Computed values

1. WSe2 (space group P63mc, No. 186): HSE06+D3(BJ) (remark: doubtful: it includes the strain energy of another functional's geometry) energy relative to the 2H phase 8.00 meV atom⁻¹